Computed values

r²SCAN run on Si (Fd-3m), Cr on Si's site at the perfect screw dislocation, Burgers vector 1/2⟨110⟩, line along ⟨110⟩, core structure: glide set, reconstructed with a double period, one defect per 15.4 Å of line finished: nearest-neighbor distance of Cr at the dislocation core, charge state -1 = 2.35 angstrom, Löwdin Q(Cr), core site, charge state -1 = 0.72 e, m_Hirshfeld(Cr) at the dislocation core, q = -1 = 3.14 μ_B, distance r from the core center, most stable site, charge state -1 = 0.7 angstrom, percentage excess in Voronoi volume, in the pristine core, at its preferred site in charge state -1 = 4.5 %